We ran optB86b-vdW+U on a neutral Hf vacancy in Hf2ZrTiO8 (C2/m) (36-atom cell) and found that its net spin moment of the cell is 3.909 μB and its largest spin moment on one atom is 0.494 μB.
When Sc₂BiSbS₄ (C2, monoclinic) is calculated with r2SCAN-L, the density of states within about 0.4 eV of the Fermi level is 0.145 states/eV per atom.
When Si substituting for C (next to 2 W) in YWC2 (Pnma) (1 in 16) is calculated with PET-OMAD-S (machine-learned potential), the substitution energy is 1.78 eV.
When NaLiMgZrSe₄ (P2/m, monoclinic) is calculated with PBEsol, the mean electron effective mass is 0.38 m_e.
When the neutral O interstitial in Sr-Zn-Ga compound SrZn₃Ga (I4mm, tetragonal) (25-atom cell) is calculated with r2SCAN, the density of states within about 0.4 eV of the Fermi level is 0.329 states/eV per atom.
When a (001) slab of pyrite-type SnN₂ (5.1 Å film) is calculated with r2SCAN, the electron affinity is 3.88 eV.
We ran HSE06 on a (112̄0) slab of niobium copper gallium carbide (Nb₄CuGaC₂) (P6̄m2, hexagonal) (7.8 Å film) and found that its density of states within about 0.2 eV of the Fermi level is 0.388 states/eV per atom.
We ran HSE06 on a (112̄0) slab of Zr₂N₂Te (P6₃/mmc, hexagonal) (7.3 Å film) (remark: doubtful: it includes the strain energy of another functional's geometry) and found that its surface energy is 1.00 J/m2.
We ran r2SCAN on a neutral Sc vacancy in MgY3Sc3Se8 (R-3m) (30-atom cell) and found that its mean outward shift of the defect site's first shell of neighbours is 0.016 Å and its largest shift of a host atom is 0.079 Å.
When the neutral C interstitial in Ca-Rh-Al compound CaRhAl₁₁ (P1̄, triclinic) (26-atom cell, from the pure elements) is calculated with optB88-vdW (remark: doubtful: it includes the strain energy of another functional's geometry), the formation energy is 0.16 eV.
We ran LDA on a Hg-on-Al substitution (site 4 of 6) in Ir-Pt-Ni-Al compound IrPtNi₄Al₆ (P1, triclinic) (1 in 18) and found that its density of states within about 0.4 eV of the Fermi level is 0.387 states/eV per atom.
We ran PBEsol on the Au-Al compound Au₅Al (P6̄2m, hexagonal) and found that its lattice constant a is 4.970 Å and its lattice constant c is 4.664 Å.
When a Cd-on-Au substitution in barium gold zinc germanide (BaAuZn₂Ge) (I4mm, tetragonal) (1 in 5) is calculated with HSE06, the density of states within about 0.4 eV of the Fermi level is 0.316 states/eV per atom.
When ordered SrPbSi₀.₂₅Ge₀.₇₅ (Pm, monoclinic) is calculated with MACE-MPA-0 (machine-learned potential), the bulk modulus is 37 GPa.
We ran SCAN+rVV10 on a neutral Ge-on-Si antisite (site 1 of 6) in ordered Sn₀.₃Ge₀.₁Si₀.₆ (Cm, monoclinic) (30-atom cell, from the pure elements) (remark: doubtful: it includes the strain energy of another functional's geometry) and found that its formation energy is -0.13 eV.
When a neutral V-on-Cu antisite in AgCu3V4O12 (Im-3) (40-atom cell) is calculated with HSE06, the net spin moment of the cell is 4 μB and the largest spin moment on one atom is 0.951 μB.
We ran HSE12s on a (100) slab of Ir-Rh-Co compound IrRh₂Co₄ (C2/m, monoclinic) (8.5 Å film) and found that its net magnetic moment is 1.58 μB/atom.
We ran PBEsol on the Y-Sc-Ir compound Y₃ScIr₄ (P4/mmm, tetragonal) and found that its volume is 18.6 Å³/atom.
We ran r2SCAN on the (11-20) surface of Ni3Si4 (R-3m) (5.4 Å film) and found that its mean distance to the nearest neighbour is 2.251 Å, its distance between the film's outermost nuclei is 3.792 Å and its shortest distance between two atoms is 2.224 Å.
When Pt2Ni8Ga (C2/m) is calculated with MACE-MPA-0 (machine-learned potential) (remark: without LO-TO splitting), the highest zone-center phonon frequency is 235 cm-1.
When an Y-on-Hf substitution (6-fold site) in calcium hafnium oxide (Ca₄Hf₄O₁₁) (Pm, monoclinic) (1 in 8) is calculated with HSE06, the calculated widest gap near the Fermi level is 2.860 eV, the calculated gap between filled and empty levels is 1.297 eV, the net spin moment of the cell is 1 μB and the largest spin moment on one atom is 0.031 μB.
When MgSc2Si2 (P4/mbm) is calculated with PBEsol, the density of states within about 0.4 eV of the Fermi level is 0.406 states/eV per atom.
We ran HSE06 on a neutral P-on-N antisite in Al₈NP₇ (P4̄m2, tetragonal) (64-atom cell, from the pure elements) (remark: doubtful: it includes the strain energy of another functional's geometry) and found that its formation energy is 0.28 eV.
When a (112̄0) slab of uranium lanthanum oxide (ULa₂O₆) (P3̄m1, trigonal) (5.9 Å film) is calculated with HISS+SOC, the ionization energy is 6.83 eV.
When a (110) slab of cesium vanadium chloride (CsVCl₆) (F4̄3m, cubic) (10.6 Å film) is calculated with HSE06, the surface energy is 0.03 J/m2.
We ran r2SCAN on a neutral missing O atom (next to 4 Cr) in CaTi2O4-type magnesium chromite (42-atom cell, from the pure elements) (remark: not the ground state) and found that its formation energy is 5.55 eV.
We ran PBEsol on an Ag-on-Al substitution in fluorite-type gold dialuminide (1 in 32) (remark: doubtful) and found that its density of states within about 0.4 eV of the Fermi level is 0.342 states/eV per atom.
We ran r2SCAN+rVV10 on a (101) slab of Ba-Mg compound Ba₃Mg₂ (P4/mmm, tetragonal) (16.8 Å film) and found that its density of states within about 0.2 eV of the Fermi level is 1.139 states/eV per atom.
When a (101̄1) slab of Pt-Ag compound Pt₄Ag (R3̄m, rhombohedral) (7.2 Å film) is calculated with BEEF-vdW, the work function is 5.68 eV.
We ran r2SCAN+rVV10 on a (001) slab of Fe₂GeO₅ (Cmcm, orthorhombic) (14.2 Å film) (remark: doubtful: it includes the strain energy of another functional's geometry) and found that its surface energy is 1.32 J/m2.
When a (112̄0) slab of ordered In₀.₄Ga₀.₆P₀.₂Sb₀.₈ (R3m, rhombohedral) (4.3 Å film) is calculated with HSE12s+SOC, the calculated smallest direct gap is 1.850 eV.
We ran r2SCAN on a (110) slab of Fe-Co-Ni compound FeCoNi₃ (Cmcm, orthorhombic) (13.8 Å film) and found that its density of states within about 0.2 eV of the Fermi level is 0.735 states/eV per atom, its spin polarisation near the Fermi level is -60.91 % and its largest spin moment on one atom is 3.209 μB.